Computed values

formula & space group & method & average volume per atom [Å³/atom] \\
\hline
Ta3Te4 & P63/m & r2SCAN+rVV10 & 25.7 \\
BiAsO3 & Cc & r2SCAN+D4 & 15.6 \\